Simulation summary

According to r2SCAN, FeNbPt2 (P4/mmm) has a calculated density of 14.85 g/cc, a cohesive energy of 6.14 eV atom⁻¹ and a density of states at the Fermi level of 0.467 per eV per atom.